With DFT (LDA), we obtain for Ga3AlN4 (Pm) a shear modulus of 115 GPa and a Young's modulus of 292 GPa. With DFT (r2SCAN), we obtain for Hg2CdSe2S (Cmc21, orthorhombic) a shear modulus of 14 GPa and a Young's modulus of 39 GPa. Calculations on yttrium zinc oxide (Y2ZnO4) (Fd-3m, cubic) with DFT (r2SCAN) yield a magnetic moment of 0.00 μB/atom. Calculations on calcium molybdenum oxide (CaMo2O4) (Fd-3m, cubic) with r2SCAN+U yield a density of 5.15 g/cm³ and an energy above competing phases of 34 meV/atom. With DFT (r2SCAN), we obtain for N_i in nickel palladium arsenide (Ni8Pd3As4) (Fm-3m, cubic) a binding energy of one added N atom of -2.53 eV, a volume that one added N atom takes up of 14.0 Å³ and a change of the cell's net moment with one N atom added of 0.00 μB. Calculations on bismuth indium sulfide (BiInS2) (R-3m, rhombohedral) with hybrid DFT (HSE06) yield a magnetic moment of 0.00 μB/atom. Calculations on the La-Mg-Pd-In compound La3Mg2Pd3In (Amm2, orthorhombic) with DFT (r2SCAN) yield a density of 6.87 g/cm³, an energy above competing phases of 1 meV/atom, a cohesive energy of 4.06 eV/atom and a states at Fermi level of 0.67 per eV per atom. With DFT (r2SCAN), we obtain for calcium bismuth oxide (Ca4Bi2O9) (P-3c1, trigonal) a depth of the self-trapped hole's level of 1.86 eV, a hole self-trapping energy of 0.58 eV and a depth of the level of a hole self-trapped on O of 1.86 eV. Calculations on titanium germanide (Ti2Ge) (I4/mmm, tetragonal) with DFT (r2SCAN) yield a mean surface energy of the equilibrium shape of 1.782 J/m², a share of the equilibrium shape on its main form of face of 43 %, a flatness of the equilibrium shape of 1.06, an elongation of the equilibrium shape of 1, a sphericity of the equilibrium shape of 0.93 and a formation energy of a 5 nm particle of -0.412 eV per atom. With DFT (r2SCAN), we obtain for RaSr3Ti4O12 (P4/mmm) an energy of a vacancy of O in a face of 4.83 eV. Calculations on gallium aluminum tungsten oxide (Ga14AlWO24) (P1, triclinic) with DFT (r2SCAN) yield a shear modulus of 76 GPa and a Young's modulus of 199 GPa. With DFT (r2SCAN), we obtain for Ca2HfO4 (Pbam) a shear modulus of 76 GPa and a Young's modulus of 193 GPa. Calculations on ordered Mg0.25Hg0.25Zn0.5Se (I-4, tetragonal) with r2SCAN+rVV10 yield a volume of 24.8 Å³/atom. Calculations on CoGa2O4 (Fd-3m) with DFT (r2SCAN) yield a magnetic moment of 0.00 μB/atom. With r2SCAN+rVV10, we obtain for magnesium zinc telluride (MgZn2Te3) (Cc, monoclinic) a magnetic moment of 0.00 μB/atom. Calculations on potassium molybdenum chloride (K3Mo2Cl9) (P63/m, hexagonal) with r2SCAN+U+rVV10 yield a largest atomic moment of 2.04 μB, a magnetisation of 0.00 T and a lead of parallel spins over the best other order of -61 meV per magnetic atom.